Calculated properties

Within MACE-MPA-0+D3(BJ) (machine-learned potential), SrBi2O4 (C2/m) (-2% biaxial strain in the (100) plane) is found to have an E_strained − E_unstrained of 4.002 meV/atom and an average in-plane stress (tensile positive) of -1.781 GPa.